[DFT (r2SCAN)] hexagonal tungsten nitride (W₂N) (P6₃/mmc), (0001) plane strained biaxially by +1.6%, remaining dimensions unchanged: electronic density of states near the Fermi level (within about 0.2 eV) = 0.619 states/eV per atom, energy relative to the unstrained structure = 16.48 meV/atom, mean in-plane stress σ∥ (positive = tensile) = 13.06 GPa
[DFT (PBEsol)] CrRh5 (Cmmm): electronic density of states near the Fermi level (within about 0.2 eV) = 0.957 states/eV per atom, spin polarization around the Fermi energy = 22.23 %, VRH shear modulus G = 173.0 GPa, polycrystalline Young's modulus (Hill) = 430.9 GPa, maximum site-projected spin moment = 1.266 Bohr magnetons, ν (Hill average) = 0.245
[HISS] orthorhombic Pt₅Tl intermetallic (Cmmm): electronic density of states near the Fermi level (within about 0.2 eV) = 0.531 states/eV per atom
[optB86b-vdW] monoclinic Al₂Cu intermetallic (C2/c): electronic density of states near the Fermi level (within about 0.2 eV) = 0.334 states/eV per atom
[DFT (PBEsol)] trigonal Ti₃AlC₂N₂ (P3m1): electronic density of states near the Fermi level (within about 0.2 eV) = 0.309 states/eV per atom, VRH shear modulus G = 82.76 GPa, polycrystalline Young's modulus (Hill) = 219.9 GPa, elastic tensor component C11 = 281.8 GPa, elastic tensor component C12 = 217.8 GPa, elastic tensor component C13 = 116.7 GPa
[vdW-DF-cx+SOC] rhombohedral manganese gallium boride (Mn₂GaB₆) (R3̄m): electronic density of states near the Fermi level (within about 0.2 eV) = 0.421 states/eV per atom, maximum site-projected spin moment = 2.663 Bohr magnetons, magnitude of the largest atomic orbital magnetic moment = 0.012 Bohr magnetons
[DFT (PBEsol)] cubic ScNbRu₄ intermetallic (F4̄3m): electronic density of states near the Fermi level (within about 0.2 eV) = 1.093 states/eV per atom, VRH shear modulus G = 72.02 GPa, polycrystalline Young's modulus (Hill) = 196.7 GPa, elastic tensor component C11 = 313.3 GPa, elastic tensor component C12 = 208.6 GPa, elastic tensor component C44 = 89.20 GPa
[DFT (r2SCAN)] CrB-type NiB, applied [100]–[010] shear of +6.75%: electronic density of states near the Fermi level (within about 0.2 eV) = 0.275 states/eV per atom, Fermi velocity averaged over the Fermi surface = 4.856 10⁵ m/s, energy relative to the unstrained structure = 15.52 meV/atom, shear stress component = 9.358 GPa
[r²SCAN+rVV10] TiTa2Si2 (P4/mbm): electronic density of states near the Fermi level (within about 0.2 eV) = 0.248 states/eV per atom
[WC] tetragonal NbMo₇ intermetallic (I4/mmm): electronic density of states near the Fermi level (within about 0.2 eV) = 0.586 states/eV per atom
[r²SCAN+rVV10] BaPdSbO6 (P312): electronic density of states near the Fermi level (within about 0.2 eV) = 0.780 states/eV per atom
[HISS] cubic CaYIr₄ intermetallic (F4̄3m), (001) plane strained biaxially by +3%, remaining dimensions unchanged (remark: doubtful: this method may have relaxed the cell to another structure than the given one): electronic density of states near the Fermi level (within about 0.2 eV) = 0.570 states/eV per atom, energy relative to the unstrained structure = 36.62 meV/atom, mean in-plane stress σ∥ (positive = tensile) = 10.65 GPa
[mBEEF] hexagonal TiZn₃ intermetallic (P6₃/mmc): electronic density of states near the Fermi level (within about 0.2 eV) = 0.453 states/eV per atom
[optB86b-vdW] tetragonal strontium aluminum gallium germanide (SrAlGaGe₂) (I4̄m2): electronic density of states near the Fermi level (within about 0.2 eV) = 0.266 states/eV per atom
[r²SCAN+SOC] tetragonal zirconium tantalum silicide (ZrTa₂Si₂) (P4/mbm): electronic density of states near the Fermi level (within about 0.2 eV) = 0.214 states/eV per atom
[r²SCAN+D3(BJ)-ATM] orthorhombic RhPt₃ intermetallic (Pmmm): electronic density of states near the Fermi level (within about 0.2 eV) = 1.770 states/eV per atom, Fermi velocity averaged over the Fermi surface = 3.294 10⁵ m/s, orientationally averaged unscreened plasma frequency = 7.829 eV, direction-averaged ρλ = 3.631 10⁻¹⁶ Ω m², ΔE relative to Pm3̄m = 3.88 meV/atom
[BLYP] hexagonal zirconium gallium nitride (Zr₂GaN) (P6₃/mmc): electronic density of states near the Fermi level (within about 0.2 eV) = 0.334 states/eV per atom
[optB88-vdW] hexagonal zirconium rhodium indium germanide (Zr₃RhIn₃Ge₂) (P6̄2m): electronic density of states near the Fermi level (within about 0.2 eV) = 0.865 states/eV per atom
[DFT (r2SCAN)] YScCTe (P-3m1): electronic density of states near the Fermi level (within about 0.2 eV) = 0.151 states/eV per atom
[DFT (r2SCAN)] TaNiRhZn (I-4m2): electronic density of states near the Fermi level (within about 0.2 eV) = 0.494 states/eV per atom, Fermi velocity averaged over the Fermi surface = 1.709 10⁵ m/s, Drude plasma energy ħω_p along the c axis = 1.273 eV, c-axis resistivity scaling figure of merit (ρ0λ) = 129.5 10⁻¹⁶ Ω m²
[r²SCAN-L] cubic V₇Pt intermetallic (Im3̄m): electronic density of states near the Fermi level (within about 0.2 eV) = 1.030 states/eV per atom
[PBEsol+SOC] VPbO2 (R-3m), -1% uniaxial strain along [11-20]: electronic density of states near the Fermi level (within about 0.2 eV) = 0.877 states/eV per atom, maximum site-projected spin moment = 1.664 Bohr magnetons, magnitude of the largest atomic orbital magnetic moment = 0.051 Bohr magnetons
[DFT-LDA] tetragonal Ti₂FeIr₂PtAl₂ (P4̄m2): electronic density of states near the Fermi level (within about 0.2 eV) = 0.398 states/eV per atom, maximum site-projected spin moment = 0.000 Bohr magnetons
[HISS] rhombohedral In₃AlAs₃Bi (R3m): electronic density of states near the Fermi level (within about 0.2 eV) = 0.024 states/eV per atom
[HISS] tetragonal PtLi₂In intermetallic (P4/mmm), keeping the PtAu₂In lattice: electronic density of states near the Fermi level (within about 0.2 eV) = 0.288 states/eV per atom, Fermi velocity averaged over the Fermi surface = 9.580 10⁵ m/s
[rev-vdW-DF2] rhombohedral magnesium cobalt arsenide (Mg₂Co₃As) (R3̄m): electronic density of states near the Fermi level (within about 0.2 eV) = 0.810 states/eV per atom, spin polarization around the Fermi energy = -50.27 %, maximum site-projected spin moment = 0.693 Bohr magnetons
[WC] tetragonal Fe₂CuAl₃ intermetallic (P4/mmm), under uniaxial strain of +0.75% in the [110] direction: electronic density of states near the Fermi level (within about 0.2 eV) = 0.815 states/eV per atom, spin polarization around the Fermi energy = -15.20 %, maximum site-projected spin moment = 0.098 Bohr magnetons
[HSEsol] tetragonal NbMoVCrC₂ (P4mm): electronic density of states near the Fermi level (within about 0.2 eV) = 0.412 states/eV per atom, VRH shear modulus G = 187.5 GPa, polycrystalline Young's modulus (Hill) = 466.3 GPa, elastic tensor component C11 = 542.8 GPa, elastic tensor component C12 = 239.6 GPa, elastic tensor component C13 = 152.2 GPa
[DFT (PBEsol)] orthorhombic ordered CdSe₀.₂₅Te₀.₇₅ (Cmmm), keeping the Ca₄SeTe₃ lattice: electronic density of states near the Fermi level (within about 0.2 eV) = 0.552 states/eV per atom
[MS-B86bl] rhombohedral W₃VC₂N₂ (R3̄m): electronic density of states near the Fermi level (within about 0.2 eV) = 0.597 states/eV per atom
[DFT (PBEsol)] trigonal AuGeAs (P3m1): electronic density of states near the Fermi level (within about 0.2 eV) = 0.413 states/eV per atom, Fermi velocity averaged over the Fermi surface = 10.40 10⁵ m/s
[DFT-LDA] trigonal TiTa₂W₃ intermetallic (P3̄m1): electronic density of states near the Fermi level (within about 0.2 eV) = 1.061 states/eV per atom